Within r2SCAN meta-GGA, CSY₄ [P2/m] is found to have an elastic constant (C11) of 108 GPa, an elastic constant (C12) of 34.2 GPa, an elastic constant (C13) of 27.6 GPa, an elastic constant (C22) of 137 GPa, an elastic constant (C23) of 34.7 GPa and an elastic constant (C33) of 120 GPa. Within r2SCAN meta-GGA, Cu3Al [I4/mmm] is found to have a resistivity times mean free path along worst axis of 7.34 ×10⁻¹⁶ Ω m². Ni₃RuTi₈ [P4/mmm] was studied in r2SCAN meta-GGA, where its mean interband ε2 from 800 to 2500 nm equals 43. Within r2SCAN meta-GGA, Ga₄Ir₃MgSr₂ [P4̄m2] is found to have a bulk modulus of 100 GPa. Br₃GaLiNa [P2₁/m] was studied in r2SCAN meta-GGA, where its r2SCAN gap without the coupling equals 3.57 eV. Within r2SCAN meta-GGA, CaGaLaPt [Amm2] is found to have a mean Bader basin volume (Ca) of 15.2 Å³, a mean Bader basin volume (La) of 24.6 Å³, a mean Bader basin volume (Pt) of 33.4 Å³ and a mean Bader basin volume (Ga) of 29.2 Å³. Within r²SCAN+U, GaNp₃O₁₂Tl₂ [P1̄] is found to have an electrons per atom (filled shells, O 2p) of 4.5 and a band centre from the valence band top (filled shells, O 2p) of -2.33 eV. Within r2SCAN meta-GGA, F₆K₂LiRu [I4/mmm] is found to have a net magnetic moment of 0.00 μB per atom.